r2SCAN+D3(BJ) run on TiMo2Se6 (P3m1) finished: density of states within about 0.2 eV of the Fermi level = 0.160 states/eV per atom
PBEsol run on DyFe₃B₂ (No. 191), under +2.25% shear between [112̄0] and [0001] (remark: doubtful: a reported test of magnetic order or of stability may not show what is said of it) finished: net moment = 1.21 μB/atom
vdW-DF-C09 run on Hg₄SnS₅ (No. 166), lattice parameters set to Pb₄SnS₅ values finished: density of states within about 0.2 eV of the Fermi level = 0.279 states/eV per atom
PET-OMat-S (machine-learned potential) run on ScTiPd₆ (No. 123) (remark: without LO-TO splitting) finished: top optical phonon = 230 cm-1
MACE-MPA-0 (machine-learned potential) run on Co₆CuNi₅ (No. 71) finished: bulk modulus = 212 GPa
r2SCAN run on Ni₂CoGaO₆ (No. 146), biaxial ε_∥ = +2%, (0001) plane finished: volume = 9.2 Å³/atom
r2SCAN run on Cu3CS4 (I-42m), -1% uniaxial strain along [001] finished: mean transverse strain = 0.382 %
HSE06 run on CaPbSn2Te4 (Imma), Imma order with 46% unlike pairs finished: density = 6.242 g/cm³, mean distance to the nearest neighbour = 3.193 Å, lattice constant a = 9.069 Å, lattice constant b = 9.091 Å, lattice constant c = 12.85 Å